Simulation summary

Compound & Symmetry & Theory & Result \\
\hline
cadmium formate dihydrate & P2₁/c, No. 14 & r2SCAN+rVV10 & 4d-projected electron count per Cd site in the occupied bands 10; barycentre of the filled part of the Cd 4d band referenced to the valence band edge E_v -5.63 eV; 1s-projected electron count per H site in the occupied bands 0.5; barycentre of the filled part of the H 1s band referenced to the valence band edge E_v -6.04 eV; 2p-projected electron count per C site in the occupied bands 1.9; barycentre of the filled part of the C 2p band referenced to the valence band edge E_v -5.73 eV \\
Cd₃Mn₂Te₅ & I4̄m2, No. 119 & r2SCAN+rVV10 shifted to the HSE06 gap & long-wavelength limit of the optical refractive index n_∞ 2.63; electronic part of the relative permittivity (ε_el) 6.90; real part of the complex refractive index at 589 nm 2.96; birefringence in the long-wavelength limit 0.002; optical birefringence at 589 nm 0.004; threshold energy for direct absorption of 1 per micrometer 2.30 eV \\
VWMn₄ & F4̄3m, No. 216 & r2SCAN meta-GGA & mean combined spin moment of each V atom and the polarization it induces 0.94 μB; mean combined spin moment of each Mn atom and the polarization it induces 2.04 μB \\
ferrous sulfite & R3̄, No. 148 & r2SCAN+U & mean combined spin moment of each Fe atom and the polarization it induces 4 μB \\
Ba₂LaAlS₅ & Cmc2₁, No. 36 & r2SCAN+rVV10 & 3p-projected electron count per S site in the occupied bands 5.0; barycentre of the filled part of the S 3p band referenced to the valence band edge E_v -1.34 eV \\
LiHBrCl & Cm & r2SCAN+rVV10 & 1s-projected electron count per H site in the occupied bands 0.5; barycentre of the filled part of the H 1s band referenced to the valence band edge E_v -5.29 eV; 4p-projected electron count per Br site in the occupied bands 5.7; barycentre of the filled part of the Br 4p band referenced to the valence band edge E_v -0.75 eV; 3p-projected electron count per Cl site in the occupied bands 5.4; barycentre of the filled part of the Cl 3p band referenced to the valence band edge E_v -2.35 eV \\
Ca₂Pt₅Ga₄ & Fmmm, No. 69 & r2SCAN meta-GGA & bulk modulus 120 GPa \\
K2CaI4 & Pbam & r2SCAN+rVV10 & E_f -1.76 eV atom⁻¹ \\